First-principles data

- pristine GaN(10-10), surface Ga atom (bonded to 3 N, and to Pt of the adsorbate; level with the adsorbate-free surface's top heavy atom) beside reacted Pt(MeCp)Me3 (split into C8H13Pt (on Ga and N) and CH3 (on Ga)), coverage 1.01 per nm²: r2SCAN ΔSCF on r2SCAN+rVV10 geometries (remark: its lab check passed, but had no case like this; its calibration, in a metal, may not carry over; other products may be lower) core-level Ga 2p3/2 binding energy (from the vacuum level of the adsorbate-free surface, calibrated to one measured line) 1121.53 eV
- β-Ga2O3 (010) surface without adsorbates, surface Ga atom (bonded to 3 O, and to As of the adsorbate; level with the adsorbate-free surface's top heavy atom; one of 2 alike) beside reacted AsH3 (split into AsH2 (on Ga) and H (on O)), coverage 0.73 per nm²: HSE06 ΔSCF on r2SCAN+rVV10 geometries (remark: its lab check passed, but had no case like this; the surface is metastable, as it has a lower form; its calibration, in a metal, may not carry over; other products may be lower) core-level Ga 2p3/2 binding energy (from the vacuum level of the adsorbate-free surface, calibrated to one measured line) 1122.92 eV